Computed values

Ru(0001) (clean surface), C atom (in C13H17HfO; bonded to 3 C and Hf; one of 2 alike) of reacted Hf(MeCp)2Me(OMe) (split into C13H17HfO (on Ru) and CH3 (on Ru)), areal coverage of 0.63 per square nanometer by r²SCAN on r²SCAN+rVV10 geometries (remark: other products may be lower) => ground-state Bader charge of C -0.16 e, net Bader charge of the core-ionized carbon atom, core-hole charge included -1.23 e, adsorbate Bader electron gain in the core-hole state (overstates charge transfer) 0.72, spread of initial-state C 1s binding-energy shifts over like sites (maximum minus minimum) 0.07 eV
a-SiO₂ (4.1 Si-CH₃/nm²), surface C atom (bonded to 3 H, and to B of the adsorbate; 1.2 Å above the adsorbate-free surface's top heavy atom) beside reacted BCl3 (split into CH3BCl2 (with CH3 from the slab, with no bond to the surface) and Cl (on Si)), areal coverage of 0.69 per square nanometer by r²SCAN on r²SCAN+rVV10 geometries (remark: one small patch, and a learned potential made the glass; other products may be lower) => ground-state Bader charge of C -0.74 e, net Bader charge of the core-ionized carbon atom, core-hole charge included -1.46 e